At the optB88-vdW//rev-vdW-DF2 level, atomic H on RuSi(110) (CsCl structure, Ru/Si termination) precovered with 6.2 P nm⁻² (0.97 nm² cell) (remark: the same calculation in rev-vdW-DF2 missed its lab check on clean surfaces) shows an E_f [reference species: H2(g)] of -0.01 eV and a ΔE_ads relative to the clean surface (positive = weaker adsorption) of 0.18 eV.
At the CCSD(T) with measured sublimation enthalpies and rev-vdW-DF2's formation energy of the solid level, the reaction Pt(CH2CHCH2)2(g) + SiH3N(CH3)2(g) → PtSi(s) + 2 CH3CHCH2(g) + CH3NCH2(g) + H2(g) shows a reaction enthalpy at 298 K of -2.18 eV.
According to GGA-PBEsol, the band of the scissor of CH2 bonded to C and N (mixed with the antisymmetric deformation of CH3 bonded to C; the higher in wavenumber of 2 such; one mode per cell) at the reacting site before the step N-Hf(NH2)(NEtMe)2* + NH3 → N-Hf(NH2)2(NEtMe)* + HNEtMe (earlier: Hf(NEtMe)4 binds at N-H and loses NEtMe as HNEtMe, then NH3 replaces the grafted group's NEtMe with NH2, releasing HNEtMe) on β-Si3N4(0001) with 6.0 NH2 and 6.0 NH per nm² (1.5 nm² cell) (remark: such values missed their lab check in r2SCAN+rVV10) has a harmonic vibrational wavenumber ν̃ of 1438 1/cm.
According to rev-vdW-DF2//r2SCAN+rVV10, the etch step *OH + *OH → *O + H2O(g) (H2O forming from OH and a neighbouring OH; once the site has reacted with 2 HF) on bare monoclinic ZrO2(-111) (1.33 nm² cell) (remark: not checked against measurements; a better way to the gas may need less; the initial surface may have a lower form) has a max_(i<j) (Ej − Ei) along the reaction path, including desorption of 2.57 eV.
According to HSE, the C_Si-P_Si associate in 4H-silicon carbide (P6_3mc, No. 186) (4H polytype, charge 0, spin 1/2, on the quasi-cubic site of Si and the quasi-cubic site of Si, about C1 symmetry, nucleus: Si with 4 C at 1.88 to 1.93 Å, 3.03 Å from the atom with the most spin) (remark: this charge is never the stable one; the isotropic part lacks core polarization) has a smallest-magnitude principal value of the ²⁹Si hyperfine tensor of -20.6 MHz, an intermediate-magnitude principal value of the ²⁹Si hyperfine tensor of -21.4 MHz and a largest-magnitude principal component of A(²⁹Si) of -25.9 MHz.
According to GGA-PBEsol, interstitial Cl in a stack of amorphous HfO2 between TiN(001) electrodes (2.3 Å from the electrode's outer plane at interface 1, 8.6×10¹³ per cm²) (remark: one site in one model; the defect moves or rebonds away from this site) has a change in the electrode's Bader electron count caused by the defect of -0.40 and a qB(Cl), the net Bader charge of -0.67 e.
At the PBEsol ΔSCF on r2SCAN+rVV10 geometries level, a C atom (in CO; bonded to O, and to 3 Cu of the surface) of reacted Fe(CO)5 (split into C4FeO4 (on Cu) and CO (on Cu)) on clean (111) surface of copper (coverage 1.14 per nm²) (remark: not checked against measurements; other products may be lower) shows a core-level C 1s binding-energy shift (relative to C bonded to O and Fe in gaseous Fe(CO)5, a mean over 5 such atoms, after adding the adsorbate-free surface's work function) of -3.25 eV.
According to HSE06 on r2SCAN geometries, an O atom (bonded to 3 In and 1 Ga; 3.21 Å from the defect) at interstitial H (charge -1; as H on metal; nearest metals In at 1.8 Å, In at 1.8 Å, Ga at 3.0 Å, Ga at 3.1 Å and In at 3.3 Å) in amorphous indium-gallium oxide (2:1 In:Ga) (remark: such values missed their lab check; a learned potential made the glass; usually not the lowest form at this charge; the sign means little, as η is near 1) has a C_Q (e²qQ/h) of ¹⁷O of 2.62 MHz.
At the rev-vdW-DF2 level, the reaction ZrI* → Zr* + I* on Si-terminated ZrSi2(021) (axes c < a < b) shows a breaking Zr-I bond distance at the TS of 4.31 Å, a magnitude of the TS imaginary frequency with the slab atoms held fixed of 51 1/cm, a Bader charge on the adsorbate in the transition state (net) of 0.56 e and a ΔE_ZPE‡ for the forward reaction of -0.01 eV.
According to PBEsol (partly with r2SCAN force constants) + T-matrix and Boltzmann transport, V_O in rutile germanium dioxide (P4_2/mnm, No. 136) (neutral, averaged over directions) (remark: the same calculation in r2SCAN missed its lab check; a lower structure may have been missed; this charge state may not be the stable one) has a lattice thermal conductivity κL (300 K, 1e17 defects/cm³) of 44.9 W/(m K), a kL (300 K, defect conc. 1e18 cm⁻³) of 44.6 W/(m K), a κ_lat(300 K) at a defect concentration of 1×10¹⁹ cm⁻³ of 42.1 W/(m K), a κL at 300 K with 1 × 10²⁰ defects/cm³ of 30.6 W/(m K) and a κ_lat(300 K) at a defect concentration of 1×10²¹ cm⁻³ of 13.6 W/(m K).
According to LAK on r2SCAN geometries, an In atom (bonded to 6 O; to 5 O without the defect; 2.55 Å from the defect) at interstitial H (charge +1; as a hydroxyl; nearest metals Ga at 2.2 Å, In at 2.6 Å, In at 3.0 Å, Ga at 3.1 Å and In at 3.2 Å) in amorphous indium-gallium oxide (3:1 In:Ga) (remark: such values missed their lab check, which had only other elements; a learned potential made the glass) has a ¹¹⁵In C_Q of 155 MHz.
At the LAK on r2SCAN geometries level, an O atom (neighbours Ga at 1.79 Å (which has 4 O), In at 2.11 Å (5 O), In at 2.14 Å (6 O); 3.22 Å from the defect) at an O vacancy with one H 2.5 Å away (charge -1; as H on metal; the missing O was bonded to 2 Ga and 1 Zn; the metals nearest to the vacant site are Ga at 1.4 Å, Zn at 1.6 Å, Ga at 2.9 Å, Ga at 3.4 Å and Zn at 3.4 Å) in amorphous In-Ga-Zn oxide (In:Ga:Zn = 2:3:1) (remark: such values missed their lab check; a learned potential made the glass; metals trap two of the electrons, and in HSE06 such forms are almost never as stable as charge +1) shows a C_Q (e²qQ/h) of ¹⁷O of 4.45 MHz and a η (EFG) of 0.82.